DFT results

DFT (PBEsol) gives Mg2LaAg (#216) a density of states within about 0.4 eV of the Fermi level of 0.585 states/eV per atom.
r²SCAN+rVV10 gives Sn_Al in Ni2AlO4 (#141) (1/4 substitution) a density of states within about 0.4 eV of the Fermi level of 0.427 states/eV per atom, a spin polarisation near the Fermi level of 77.03 %, a net spin moment of the cell of 13 μB and a largest spin moment on one atom of 1.470 μB.
DFT (PBEsol) predicts that N_i[0] in Sc2Pd2Pb (#127) (30-atom simulation cell) has a density of states within about 0.4 eV of the Fermi level of 0.534 states/eV per atom.
DFT-LDA predicts that D022 TaAl3 (I4/mmm) has a density of states within about 0.4 eV of the Fermi level of 0.190 states/eV per atom.